Calculated properties

Within r²SCAN ΔSCF on r²SCAN+rVV10 geometries, an F atom (bonded to Si) of intact adsorbed SiF2 on hydroxyl-covered monoclinic HfO$_2$(-111) with OH densities of 2.3 nm⁻² (terminal) and 2.3 nm⁻² (bridging) (adsorption density 0.76 nm⁻²) (remark: not checked against measurements) is found to have a F 1s binding energy minus that of F bonded to Si in gaseous SiF$_2$ of -2.10 eV, an initial-state contribution to the F 1s core-level shift relative to F bonded to Si in gas-phase SiF$_2$ of -0.75 eV and a final-state contribution to the F 1s core-level shift relative to F bonded to Si in gas-phase SiF$_2$ of -1.35 eV. Within r²SCAN ΔSCF on r²SCAN+rVV10 geometries, an F atom (in F5W; bonded to W, and to La of the surface) of the adsorbed product of the step O-H* + WF6 → O-WF5* + HF on hydroxyl-terminated hexagonal La$_2$O$_3$(0001) with a surface OH density of 10.0 nm⁻² (adsorption density 0.83 nm⁻²) (remark: not checked against measurements; one of several forms of this termination; the surface is metastable, as it has a lower form; the product may have lower forms; a little less sure, as it converged slowly) is found to have a F 1s binding energy minus that of F bonded to W in gaseous WF$_6$ of -5.70 eV and a final-state contribution to the F 1s core-level shift relative to F bonded to W in gas-phase WF$_6$ of -1.33 eV. An F atom (bonded to C; one of 2 alike) of intact adsorbed CF2 on bare AlN(10-10) surface (adsorption density 1.08 nm⁻²) was studied in r²SCAN ΔSCF on r²SCAN+rVV10 geometries (remark: not checked against measurements; at best metastable, as a reacted form is lower), where its F 1s binding energy minus that of F bonded to C in gaseous CF$_2$ equals -4.81 eV, its initial-state contribution to the F 1s core-level shift relative to F bonded to C in gas-phase CF$_2$ equals -2.69 eV and its final-state contribution to the F 1s core-level shift relative to F bonded to C in gas-phase CF$_2$ equals -2.12 eV.